First-principles data

When W6 cluster on Ta(110) (lowest form found, unreacted with the surface) is calculated with RPBE (remark: the same calculation in r2SCAN+rVV10 missed its lab check), the energy gain per atom on clustering of isolated adatoms (positive if clustering is favourable) is 0.63 eV, the energy required to detach a single atom from the cluster onto the bare surface as an isolated adatom is 1.07 eV, the per-atom energy with the bulk metal as zero is 0.93 eV, the energy released per atom on forming the adsorbed cluster from free gas-phase atoms (positive if exothermic) is 6.72 eV, the fragmentation energy into adsorbed clusters of 4 and 2 atoms is 1.19 eV and the fragmentation energy into adsorbed clusters of 3 and 3 atoms is 1.48 eV.
We ran r²SCAN ΔSCF on r²SCAN+rVV10 geometries on an O atom (bonded to Ru; one of 2 alike) of intact adsorbed RuO4 on Ru(0001), with a full layer of H in fcc hollows (coverage 0.99 per nm²) (remark: its lab check passed, but had no case like this; at best metastable, as a reacted form is lower; a charge-transfer final state, so the main line may lie higher) and found that its O 1s core-level binding energy relative to EF (calibrated against one experimental peak) is 529.21 eV.
We ran HSE06 on r²SCAN geometries on an O atom (bonded to 2 In and 2 Ga; 2.58 Å from the defect) at an O vacancy holding one H (charge +1; as H on metal; the missing O was bonded to 1 In and 3 Ga; nearest metals Ga at 1.8 Å, In at 2.0 Å, Ga at 2.5 Å, Ga at 2.7 Å and Ga at 3.0 Å) in amorphous In-Ga oxide (In:Ga = 1:1) (remark: such values missed their lab check; a learned potential made the glass) and found that its ¹⁷O QCC (C_Q) is -3.06 MHz.
We ran r²SCAN+rVV10//rev-vdW-DF2 on Al(C₂H₅)Br₂ adsorbed on the Al/Sc-terminated Al₃Sc(111) surface (remark: the same calculation in rev-vdW-DF2 missed its lab check on binding energies; some starts fell apart, so it may be short-lived) and found that its Gibbs adsorption energy within the harmonic approximation at 200 °C and 10 Pa is -0.77 eV, its Gibbs adsorption energy within the harmonic approximation at 300 °C and 10 Pa is -0.50 eV and its Gibbs adsorption energy within the harmonic approximation at 400 °C and 10 Pa is -0.23 eV.
When an M-phase (P21/c) ZrO₂ (100) film with 6 layers of metal ions and vacuum on both sides (with 1 × (O replaced by 2 F) on each face per 28 Å² cell) is calculated with PBEsol on r²SCAN+rVV10 geometries (remark: not checked against measurements), the surface energy γ (mean of both faces, relative to the crystal and free HF and H2O at 0 K) is 0.3 J/m2, the energy with respect to the bulk monoclinic (P21/c) phase and isolated HF and H₂O molecules at 0 K is 95.1 meV per cation, the oxygen-to-fluorine substitution energy of the bare film per O replaced by 2 F (reactant HF, byproduct H₂O, negative if favorable) is -2.190 eV and the unsigned vacuum potential jump ΔV_vac between opposite faces is 0.01 eV.
We ran harmonic transition-state theory on RPBE//rev-vdW-DF2 on the reaction CH3NH2* → CH3* + NH2* on Si-terminated NiSi2(111) and found that its log10 of the forward rate constant in s⁻¹ at 200 °C is -5.6, its log10 of the forward rate constant in s⁻¹ at 300 °C is -2.4, its log10 of the forward rate constant in s⁻¹ at 400 °C is -0.1, its log10 kb (s⁻¹ per site, unit coverages) at 300 °C is -13.1 and its log10 of the reactive sticking coefficient at 300 °C is -15.3.
When the removal of one surface atom as SiCl2(g) on HCl-covered Si(110):H (one H atop each top-layer Si atom, 1.6 adsorbed HCl per nm²) (1.25 nm² cell) is calculated with r²SCAN+rVV10 (remark: not checked against measurements; a rebuilt layer, which a real surface needn't reach; an upper bound), the energy of removal at the most favourable site found, using surface ligands where any are needed is 1.97 eV.
We ran B3LYP-D4/C-PCM with 12 explicit outer waters on [Hf(C₂H₂O₃)(OH)₂(H₂O)₃](aq) (pentagonal bipyramidal, singlet, ligand bound by 1 alcohol O and 1 carboxyl O; ligand, in any protonation state: glycolate) and found that its mean bond length from Hf to the ligand's alcohol O is 2.077 Å, its mean length of the Hf–O bonds to the ligand's carboxyl donors is 2.209 Å, its average Hf–O(hydroxide) bond length is 2.075 Å, its average Hf–OH₂ bond length is 2.293 Å, its number of H-bonds donated by the solute to the outer waters is 7 and its number of solute–outer water hydrogen bonds with the solute as acceptor is 7.
When the gas-phase dissociative electron attachment e⁻ + Sn(O)Me2 → SnMe2⁻ + O is calculated with CCSD(T)//ωB97X-D3(BJ) (remark: not checked against measurements), the thermochemical threshold Eth(0 K) is 2.96 eV.
We ran PBEsol ΔSCF on r²SCAN geometries on the germanium self-interstitial in diamond-cubic germanium (Fd3̄m, cubic) (at the measured lattice, charge 0, atom: Ge with 5 Ge at 2.44 to 2.62 Å, bonded to the defect's own Ge) (remark: such values missed their lab check; one k-point can split like atoms by about 0.3 eV) and found that its Ge 2p BE shift vs. pristine crystal is 0.09 eV.
We ran harmonic transition-state theory on rev-vdW-DF2 on loss of the cyclic C(CHCH₃)CHCHCHCHCH ligand from adsorbed Mo(cyclo-C(CHCH₃)CHCHCHCHCH) to the Mo(111) surface, leaving Mo* (remark: this method missed its lab check on barriers; a much lower path may exist; an earlier saddle may be higher; no saddle, and the path may rise further) and found that its log10 of the forward rate constant in s⁻¹ at 200 °C is 1.5, its log10 of the forward rate constant in s⁻¹ at 300 °C is 3.4, its log10 of the forward rate constant in s⁻¹ at 400 °C is 4.8 and its log10 kb (s⁻¹ per site, unit coverages) at 300 °C is 5.7.
We ran rev-vdW-DF2 on Pt(cyclo[CCHCHCHCH])(CH3)3 adsorbed on Si-terminated PtSi(011) (axes b < a < c) and found that its d_min(Pt–Si), adsorbate Pt to surface Si is 2.39 Å, its d_min(C–Si), adsorbate C to surface Si is 1.81 Å, its longest platinum-carbon bond length in the adsorbate is 2.48 Å and its r_max(C–C), adsorbate-internal bonds is 1.46 Å.
We ran DFT (r2SCAN) on an O atom (bonded to 2 Ga and 1 Zn; to 1 In, 2 Ga and 1 Zn without the defect; 1.92 Å from the defect) at an O vacancy (charge 0; the missing O was bonded to 1 In and 3 Ga; nearest metals In at 1.8 Å, Ga at 2.0 Å, Ga at 2.3 Å, Ga at 2.3 Å and Zn at 3.5 Å) in amorphous In-Ga-Zn-O (In:Ga:Zn = 2:3:1) (remark: not checked against measurements; a learned potential made the glass; with the core hole its sign may differ) and found that its O 1s binding energy shift in the initial-state approximation, relative to the O mean in the pristine film is 0.57 eV and its initial-state chemical shift of the O 1s XPS binding energy from the same atom's defect-free value is 0.48 eV.
When Cu_4/InP(110) (clean surface) (lowest form found, unreacted with the surface) is calculated with HSE06+D3(BJ)//r²SCAN+rVV10 (remark: the same calculation in r2SCAN+rVV10 missed its lab check; an atom lies within the surface; includes the cost of raising sunken adatoms to the surface; rests on an intact structure that is metastable against reacting with the surface), the energy gain per atom on clustering of isolated adatoms (positive if clustering is favourable) is 0.58 eV.
When antipolar orthorhombic Pbca ZrO₂ with 4.69% uncompensated O vacancies on the O sites (stress-free, Zr32O61 cell) is calculated with DFT (r2SCAN) (remark: not checked against measurements), the ΔE relative to the polar Pca2_1 phase is -14.3 meV per formula unit.
We ran DFT (r2SCAN) on SiC (P63mc) (4H polytype, in shear on (0001) along [1-100], other stresses relaxed) (remark: not checked against measurements) and found that its engineering shear strain γm corresponding to the stress maximum is 28.9 %.
When the gas-phase dissociative electron attachment e⁻ + ScCl2(SMe) → ScCl2⁻ + SMe is calculated with PBE0-D3(BJ)//ωB97X-D3(BJ) (remark: not checked against measurements), the thermochemical threshold Eth(0 K) is 2.24 eV.
When interstitial H in HfO2 (Pca21) (net spin 1 μB at charge 0 and 0 μB at charge -1, in a metastable form at charge 0) is calculated with HISS + one-dimensional multiphonon theory with HSE06 coupling (remark: one charge is never the lowest (negative U); such values missed their lab check badly, and real capture can be far faster), the electron capture cross-section σn at 300 K via direct multiphonon emission, defect charge q = 0 before capture is 4.7e-17 cm².
We ran ωB97M-V/SMD//B3LYP-D4 on the aqueous cleavage of the Ge-Ge bond of Ge(GeH3)F2-GeH3 (a cluster model of germanium) by HF (3 further explicit waters, etchant at 1 mol/L, direct path with no adduct) (remark: this method missed its lab check; the vibrations don't confirm a saddle) and found that its electronic energy of the first transition state relative to the separated reactants (Ge-F forms, Ge-Ge breaks and 2 H transfers) is 100.3 kJ/mol.
We ran scalar-relativistic CCSD(T) on a pair of neutral He and Al atoms in vacuum (lowest electronic state found, relative to the separate atoms) (remark: not checked against measurements) and found that its pair interaction energy at an interatomic distance of 0.05 Å is 5441.0 eV, its pair interaction energy at an interatomic distance of 0.07 Å is 3502.8 eV, its pair interaction energy at an interatomic distance of 0.1 Å is 2114.5 eV, its pair interaction energy at an interatomic distance of 0.125 Å is 1497.2 eV, its pair interaction energy at an interatomic distance of 0.15 Å is 1105.6 eV and its pair interaction energy at an interatomic distance of 0.2 Å is 658.7 eV.
We ran scalar-relativistic MP2 on an isolated pair of neutral B and Lu atoms (lowest electronic state found, relative to the separate atoms) (remark: not checked against measurements; less sure, as one determinant describes the pair poorly) and found that its pair interaction energy at an interatomic distance of 2 Å is -1.740 eV.
We ran RPBE at r²SCAN's lattice on a substitutional boron impurity at the silicon site neighboring a substitutional phosphorus impurity at the silicon site in low quartz (silica) (charge +1, C1 symmetry, local vibrational mode: the 2nd highest of 2, in a phonon gap) (remark: its lab check passed, but had no case like this) and found that its harmonic vibrational frequency is 958 1/cm.
We ran TASK on r²SCAN+rVV10 geometries on a ferroelectric Pca2_1 ZrO₂(001) film sandwiched between Ir(111) electrodes under short-circuit conditions (8 cation planes thick, fcc Ir strained to fit the film, abrupt single-domain model, polarization counted from cubic fluorite) (remark: not checked against measurements; the electrode is strained by up to 6.2%) and found that its normal component of the electric field within the film (negative if directed against the polarisation) is -1.7 MV/cm.
We ran DFT (r2SCAN) on an O atom (bonded to 3 Ga; 2.92 Å from the defect) at interstitial H (charge +1; as a hydroxyl; nearest metals Ga at 2.5 Å, Ga at 2.5 Å, Ga at 2.7 Å, Ga at 2.7 Å and Ga at 2.8 Å) in amorphous In-Ga-Zn oxide (In:Ga:Zn = 1:4:1) (remark: not checked against measurements; a learned potential made the glass; without the cell's charged background, about 0.2 eV higher per unit of positive charge; with the core hole its sign may differ) and found that its O 1s binding energy shift in the initial-state approximation, relative to the O mean in the pristine film is 0.26 eV and its initial-state chemical shift of the O 1s XPS binding energy from the same atom's defect-free value is 0.61 eV.